Simulation summary

delafossite CuInO2 (R-3m) / vdW-DF-cx (remark: doubtful) / harmonic mean of the directional hole effective masses 3.207 mₑ
AlSrGeH (P3m1) / SCAN / formation energy -0.60 eV/atom